Calculated properties

r2SCAN+rVV10 gives a neutral platinum vacancy (VPt) in FeRh2Pt (P4/mmm) (32-atom supercell, referenced to the pure elements) an E_f of 2.84 eV. DFT-LDA predicts that the (010) surface of ordered Hf0.5Zr1.5N (Amm2) (7.6 Å thin film) has an E_vac − EF of 2.87 eV. PBEsol+DMFT predicts that Mn2CoIn (F-43m) has a largest lasting magnetic moment of any d shell in the paramagnetic regime of 3.272 μ_B and a max. instantaneous d moment of 3.493 μ_B. TASK predicts that the (100) surface of HfRhNiZn (I-4m2) (6.0 Å thin film) has an E_vac − EF of 3.80 eV. BEEF-vdW predicts that a neutral hafnium antisite on the molybdenum site (HfMo) in HfMoGe (P31m) (27-atom simulation cell) has a density of electronic states g(E) within roughly 0.4 eV on either side of the Fermi level of 0.782 states/eV per atom. WC predicts that Au3TaSe2S2 (Cmm2) (remark: doubtful: it includes the strain energy of another functional's geometry) has a ΔHf of -0.31 eV atom⁻¹. PET-OMat-S (machine-learned potential) predicts that AlB7Sb8 (Imm2) has a shear modulus (VRH average) of 44.89 GPa, a Young's modulus (Voigt–Reuss–Hill average) of 112.8 GPa, a highest zone-center phonon frequency of the computed cell of 608.6 cm-1, an E_mix (ref. AlSb and BSb, both P42/mnm) of 95.64 meV/atom, an isotropic Poisson ratio (VRH) of 0.256 and a hardness (Vickers, empirical estimate) of 6.778 GPa. HSE predicts that a substitutional indium impurity at the silicon site (InSi) (site 1 of 6) in ordered Sn0.5Si3Ge1.5C2 (P1) (sublattice concentration 1/18) has a density of electronic states g(E) within roughly 0.4 eV on either side of the Fermi level of 0.080 states/eV per atom.